DFT results

interstitial C near the interface of SiO2 on 4H-SiC(1-100), 0.1 Å into the amorphous SiO2 from interface 1, bonded to 1 C + 1 O + 1 Si at charge +2, bonded to 1 C + 3 Si at charge -2 / HSE06 (remark: one site in one model; includes a wider rearrangement of the stack; this method missed its lab check) / transition level above valence band of 4H-SiC (+2/0): 0.93 eV / transition level below conduction band of 4H-SiC (+2/0): 2.21 eV / transition level above valence band of amorphous SiO2 (+2/0): 3.08 eV / transition level below conduction band of amorphous SiO2 (+2/0): 4.39 eV / transition level above valence band of 4H-SiC (0/-1): 2.88 eV / transition level below conduction band of 4H-SiC (0/-1): 0.25 eV